Computed values

HSE06 run on monoclinic Hf2Ta3VC6 (#12), (100) face, 14.1 Å film finished: calculated VBM–CBM gap = 0.00 eV
LDA run on orthorhombic Ca5Ga2Al (#69) finished: near-Fermi-level density of states (DOS, window half-width ≈ 0.4 eV) = 0.881 states/eV per atom
PBEsol run on monoclinic Ba2BiNbO6 (#12) finished: enthalpy of formation = -2.55 eV atom⁻¹
PBEsol+U run on rhombohedral SrMnF6 (#166), (11-20) face, 10.7 Å film finished: max. atomic spin moment ms = 2.843 μB